First-principles data

Formula  Space group  Functional  Remark  Highest phonon wavenumber at q = 0 (without LO–TO splitting) [cm⁻¹]
Sc₂HfIn₃  P4/mmm  MACE-MPA-0 (machine-learned potential)  without LO-TO splitting  182
LaAu2GaSi  P4/nmm  DFT (PBEsol)  without LO-TO splitting  351